CdGdHgPt [F4̄3m, cubic] by DFT-PBE (remark: without LO-TO splitting) → highest-frequency Γ mode without LO–TO splitting 116 cm^-1
RuCo4Cu [C2/m], -2.4% uniaxial strain along [100] by MACE-MPA-0 (machine-learned potential) → volume per atom 11.6 Å^3/atom
hexagonal InN, +1% isotropic strain within the (0001) plane by DFT-PBEsol → strain perpendicular to the (0001) plane -0.817 %
CrB-type GaNd, +2% isotropic strain within the (010) plane by DFT-PBE → largest Ga–ligand distance in the first coordination shell 2.654 Å, strain perpendicular to the (010) plane -1.841 %
NbP [P-6m2] by DFT-PBE → electronic DOS in a window of about ±0.2 eV centered on the Fermi energy 0.252 states/eV per atom, mean Fermi speed 3.174 10⁵ m/s
Bi3AsO7 [P-1], -1% biaxial strain in the (001) plane by DFT-PBE → length of lattice vector a 6.384 Å, cell parameter along the b axis 7.070 Å, length of lattice vector c 7.612 Å, theoretical density 8.438 g/cm^3, average nearest-neighbour interatomic distance 2.006 Å, min. As–1NN distance 1.833 Å
CaZnSeTe [R3m] by DFT-PBEsol → formation energy per atom -0.97 eV atom⁻¹
AlAs₃Ga₂ [P6₃mc, hexagonal] by GFN1-xTB (tight binding) → total energy with respect to the P3m1 configuration with 17% unlike-atom pairs -8.474 meV per atom